Computed values

cubic BAs (F-43m, No. 216), temperature: 300 | Boltzmann equation in r²SCAN+rVV10 | mean lattice thermal conductivity in r2SCAN with dispersion forces at 300 K 1424.90 W/(m K) | lattice thermal conductivity in its worst direction at 300 K by the Boltzmann equation in r2SCAN 1424.94 W/(m K) | ratio of the best direction's lattice thermal conductivity to the worst's at 300 K by the Boltzmann equation in r2SCAN 1.00 | mean width of the phonons, as a share of their frequency, at 300 K by the Boltzmann equation in r2SCAN 0.03 % | share of the lattice thermal conductivity that is tunnelling between modes at 300 K by the Boltzmann equation in r2SCAN 0.04 % [lab value: thermal conductivity = 1260 W/(m K) (zincblende, single crystal, 298 K, isotopically pure 10B, highest of many spots, time-domain thermoreflectance)]